1. CdHgZn4S6 (P3m1, #156), H_i⁰ defect, calculated in a cell of 36 atoms: TASK theoretical largest gap near EF 1.653 eV, theoretical ε(lowest unoccupied) − ε(highest occupied) 0.111 eV
2. MnB2TiO6 (R-3, #148): HSE06 theoretical largest gap near EF 3.089 eV, theoretical ε(lowest unoccupied) − ε(highest occupied) 3.089 eV, largest on-site spin moment 4.475 Bohr magnetons
3. Pb4SSe2Te (P2/m), neutral Te-on-Pb antisite (next to 1 S, 3 Se and 2 Te), 32-atom cell: mBEEF (remark: doubtful: the cells may differ in a second way, such as a distortion that only some of them made, so their differences needn't come from the stated change) theoretical largest gap near EF 0.350 eV, theoretical ε(lowest unoccupied) − ε(highest occupied) 0.350 eV
4. InGa3PSb3 (Amm2), Se substituting for Sb (next to 3 Ga and 1 In), 1 in 12: TASK theoretical largest gap near EF 0.545 eV, theoretical ε(lowest unoccupied) − ε(highest occupied) 0.000 eV
5. Al3PAsSb (C2221), Ga substituting for Al (next to 2 P and 2 Sb), 1 in 12: DD-r2SCANH theoretical largest gap near EF 1.959 eV, theoretical ε(lowest unoccupied) − ε(highest occupied) 1.959 eV
6. K2Ag2TiSe4 (C222, #21), Ba_K defect, 1 of 8 replaced: PBEsol0 theoretical largest gap near EF 1.453 eV, theoretical ε(lowest unoccupied) − ε(highest occupied) 0.918 eV, total spin moment ms of the cell 1 Bohr magnetons, largest on-site spin moment 0.406 Bohr magnetons
7. Na2Ge3P3 (P-1, #2), Mg_Na defect (12-fold site), 1 of 8 replaced: r²SCAN theoretical largest gap near EF 1.008 eV, theoretical ε(lowest unoccupied) − ε(highest occupied) 0.000 eV
8. Sr2CaSnTe4 (P2/m, #10): HLE17 theoretical largest gap near EF 2.310 eV, theoretical ε(lowest unoccupied) − ε(highest occupied) 2.310 eV